hybrid DFT (HSE06) gives monoclinic Ag3Al (100) [C2/m, no. 12] (4.0-Å-thick slab) (remark: doubtful) a WF of 4.26 eV. PET-OMat-S (machine-learned potential) gives orthorhombic Na3Sr2CaSb2Bi [Amm2, no. 38] a formation energy from the elements of -0.77 eV per atom. DFT (r2SCAN) predicts that Au_Cd in alpha-Cs2CdI4 (on 1 of 4 sublattice sites) has a unit cell dimension a of 8.055 angstrom, a cell length b of 8.213 angstrom, a c lattice constant of 11.12 angstrom, a ⟨dNN⟩ (dopant site, 4-fold coordination) of 2.761 angstrom and a per-atom volume change ΔV/V0 of -2.402 %. HSE06+D3(BJ) gives Te_Se in trigonal Hf2SnS5Se [P3m1, no. 156] (on 1 of 4 sublattice sites) a theoretical max. energy gap near EF of 0.754 eV and a theoretical energy gap between occupied and unoccupied states of 0.754 eV. DFT (PBEsol) predicts that monoclinic ordered InP0.8Sb0.2 (010) [Cm, no. 8] (8.5-Å-thick slab) has an ionisation energy of 5.07 eV. DFT (PBEsol) gives Ta_Pb in rock salt PbSe (on 1 of 16 sublattice sites) (remark: doubtful: the moment doesn't fit the electron count, so bands are partly filled on this k-mesh) a total spin moment per cell of 1.999 μB and a maximum local spin moment of 0.717 μB. DFT (r2SCAN) gives hexagonal Zr3FeAl3Si2 (10-10) [P-62m, no. 189] (22.8-Å-thick slab) an average nearest-neighbour interatomic distance of 2.552 angstrom, a slab thickness between the outermost nuclei of 21.36 angstrom and a separation of the closest pair of atoms of 2.474 angstrom. MACE-MPA-0 (machine-learned potential) gives hexagonal ScAgGa [P-62m, no. 189] a compression modulus of 79 GPa.